DFT results

Compound  Symmetry  System  Theory  Result
Mg2Zr3N5  C2/m  -  DFT (r2SCAN)  E_ads(H) from r2SCAN -0.22 eV
Rb4Ba4TiNb2WO17  P1  -  DFT (r2SCAN)  bulk modulus K 45 GPa
Zr2Ta2W3O2  I4/mmm  -  r2SCAN+rVV10  bulk modulus K 250 GPa
ZnInGaO4  P2/m  -  hybrid DFT (HSE06)  formation energy -1.74 eV atom⁻¹
RbReO3  Cmmm  -  r2SCANh  formation energy -1.76 eV atom⁻¹
AlRb3O3  P-1  -  G0W0 from r2SCAN (with r2SCAN's spin-orbit coupling added)  calculated minimum direct band gap (G0W0+SOC) 4.82 eV; smallest vertical gap minus band gap by single-shot GW including spin-orbit effects 0.06 eV
Zr4RbO2N3  R-3m  -  DFT (r2SCAN)  net magnetic moment μ 0.00 μB/atom
ordered inverse spinel magnesium indate  P4122  compare: mixture  DFT (LDA)  volume V calculated within the local density approximation (LDA) 12.11 Å3/atom; LDA formation energy -2.183 eV atom⁻¹
Fr2Pd3Se4  Fmmm  -  DFT (r2SCAN)  cell volume per atom 30.6 Å3/atom
VBiSr2O6  Cmc21  H at an interstitial site  the study of a defect (r2SCAN, against HSE06's band edges)  mid-gap defect formation energy in the most favourable chemical-potential limit 1.34 eV
TaHfTh2ON5  Pc  -  DFT (r2SCAN)  shear modulus of elasticity 115 GPa; Young's modulus E 293 GPa
Au2Ca6Si9  Fmm2  -  DFT (r2SCAN)  shear modulus of elasticity 44 GPa
Tl2Ba3O6  I4/mmm  (101) surface  DFT (r2SCAN)  surface formation energy 0.58 J/m²
(0001) YLaI2Cl4 surface  R32  -  DFT (r2SCAN)  surface formation energy 0.01 J/m²
ZnSnP2  Pna21  -  a learned potential, on slabs that it relaxed and DFT didn't  mean surface energy γ of the equilibrium morphology (slabs relaxed by ML force field, not by DFT) 0.97 J/m²; Wulff area fraction of the main facet family from slabs relaxed with a machine-learning potential but not with DFT 23 %; equilibrium morphology flatness from MLFF-optimised slabs without DFT re-optimisation 1.04; elongation of the Wulff polyhedron based on surface slabs relaxed by a machine-learned force field instead of DFT 1.17; Wulff shape sphericity (MLIP-relaxed slabs, no DFT relaxation) 0.95
Ga2Si2O7  P21/c  -  hybrid DFT (HSE06)  calculated smallest valence-to-conduction band separation at the same k-point 5.86 eV; calculated electronic band gap Eg with SOC included 5.83 eV